Calculations on a vanadium atom occupying a Zn lattice site in cubic zinc sulphide with r²SCAN yield a Q_Bader(V), q = +1 of 1.54 e and a Q_Bader(V), q = 0 of 1.33 e.

With r2SCAN+rVV10, we obtain for a vanadium atom occupying an Al lattice site in Al₂SbAs (space group P-4m2) (chemically ordered alloy) a Q_Bader(V), q = 0 of 1.14 e and a Q_Bader(V), q = -1 of 1.02 e.

Calculations on vanadium (V, which isn't a vacancy) on C's site in Si2CN4 (space group Aea2) with r²SCAN (remark: this charge state isn't settled) yield a Q_Bader(V), q = -1 of 1.80 e.